Calculated properties

1. hcp Ru (101̄2)[12̄10] symmetric tilt grain boundary containing Zn, on the Ru site under the strongest compression, 1 solute/0.69 nm²: r2SCAN (remark: this method missed its lab check) E_seg relative to a substitutional site in bulk Ru (negative if bound) -0.56 eV